{"compound": "Ga2O3 with an amorphous structure", "system": "O atom (bonded to 4 Ga; 3.82 Å from the defect) at an O vacancy (charge 0; the missing O was bonded to 2 Ga; nearest metals Ga at 1.3 Å, Ga at 1.6 Å, Ga at 3.0 Å, Ga at 3.5 Å and Ga at 3.7 Å)", "method": "r2SCAN", "remark": "such values missed their lab check; a learned potential made the glass; includes a lasting rearrangement of the glass", "electric quadrupole coupling constant C_Q of the O-17 nucleus [MHz]": -3.38, "electric field gradient asymmetry parameter": 0.17}
{"compound": "a-InGaZnO4 at a low density of 5.53 g/cm³", "system": "O atom (bonded to 1 In and 2 Ga; 3.88 Å from the defect) at interstitial H (charge -1; as a hydroxyl; nearest metals In at 2.6 Å, In at 2.7 Å, In at 2.9 Å, Ga at 3.1 Å and In at 3.3 Å)", "method": "HSE06 on r2SCAN geometries", "remark": "such values missed their lab check; a learned potential made the glass; metals trap two of the electrons, and in HSE06 such forms are almost never as stable as charge +1", "electric quadrupole coupling constant C_Q of the O-17 nucleus [MHz]": 5.29}
{"compound": "a-In–Ga–Zn–O with cation ratio In:Ga:Zn = 3:2:1", "system": "O atom (bonded to 2 Ga and 1 Zn at 1.83 to 1.94 Å), defect-free quenched configuration #2", "method": "LAK on r2SCAN geometries", "remark": "such values missed their lab check; a learned potential made the glass", "electric quadrupole coupling constant C_Q of the O-17 nucleus [MHz]": 4.34}
{"compound": "a-In–Ga–Zn–O with cation ratio In:Ga:Zn = 1:3:2", "system": "O atom (bonded to 1 In, 1 Ga and 2 Zn at 1.95 to 2.20 Å), defect-free quenched configuration #3", "method": "r2SCAN", "remark": "such values missed their lab check; a learned potential made the glass", "electric quadrupole coupling constant C_Q of the O-17 nucleus [MHz]": -2.04, "electric field gradient asymmetry parameter": 0.87}
{"compound": "a-In–Ga–Zn–O with cation ratio In:Ga:Zn = 1:1:2", "system": "O atom (bonded to 2 Ga and 1 Zn; 2.90 Å from the defect) at interstitial H (charge -1; as H on metal; nearest metals Ga at 1.6 Å, Zn at 2.1 Å, Zn at 3.0 Å, In at 3.2 Å and Zn at 3.3 Å)", "method": "LAK on r2SCAN geometries", "remark": "such values missed their lab check; a learned potential made the glass; usually not the lowest form at this charge; includes a lasting rearrangement of the glass", "electric quadrupole coupling constant C_Q of the O-17 nucleus [MHz]": 4.28}
{"compound": "a-In-Ga-O (cation ratio In:Ga = 3:1)", "system": "O atom (bonded to 3 In and 1 Ga; 2.55 Å from the defect) at interstitial H (charge -1; as H on metal; nearest metals In at 1.8 Å, In at 2.0 Å, Ga at 2.4 Å, In at 2.9 Å and In at 3.5 Å)", "method": "r2SCAN", "remark": "such values missed their lab check; a learned potential made the glass; usually not the lowest form at this charge; includes a lasting rearrangement of the glass; the sign means little, as η is near 1", "electric quadrupole coupling constant C_Q of the O-17 nucleus [MHz]": -3.95, "electric field gradient asymmetry parameter": 0.93}
{"compound": "a-In-Zn-O (cation ratio In:Zn = 1:1)", "system": "O atom (bonded to 4 In; 2.35 Å from the defect) at an O vacancy (charge 0; the missing O was bonded to 4 In; nearest metals In at 1.9 Å, In at 2.1 Å, In at 2.2 Å, In at 2.4 Å and Zn at 3.5 Å)", "method": "r2SCAN", "remark": "such values missed their lab check; a learned potential made the glass; it may ionize in a larger cell", "electric quadrupole coupling constant C_Q of the O-17 nucleus [MHz]": 2.33, "electric field gradient asymmetry parameter": 0.33}
{"compound": "a-In-Ga-O (cation ratio In:Ga = 1:2)", "system": "O atom (bonded to 1 In and 2 Ga; 3.31 Å from the defect) at interstitial H (charge +1; as a hydroxyl; nearest metals Ga at 2.5 Å, Ga at 2.6 Å, In at 2.7 Å, Ga at 2.7 Å and In at 2.9 Å)", "method": "HSE06 on r2SCAN geometries", "remark": "such values missed their lab check; a learned potential made the glass; includes a lasting rearrangement of the glass", "electric quadrupole coupling constant C_Q of the O-17 nucleus [MHz]": 5.68}